Computed values

gallium-doped Ge–5% Si alloy grown at 700 °C with a dopant concentration of 10^20.11 cm⁻³ by VASP (PBEsol) (remark: an upper limit) => log10 of the compensating charge density in cm⁻³ 12
tetragonal SrHI in P4/nmm by vdW-DF3-opt2 => volumetric mass density 4.72 g/cm³, energy above the convex hull of competing phases -47 meV/atom; vs measured: density 4.43 g/cm³ (PbClF type, 298 K)